First-principles data

Mn2Pt9Al in P4/mmm, No. 123 was studied in r2SCAN, where its resistivity × MFP, worst axis equals 11.4 ×10⁻¹⁶ Ω m² and its spin polarization of the current equals 11 %.